DFT results

[AM05] HfSnGeSi3N8 (Pm) (remark: doubtful: it includes the strain energy of another functional's geometry): formation energy referenced to the Pm phases of Sn2GeSi3N8 and Hf2GeSi3N8 = 0.417 meV per atom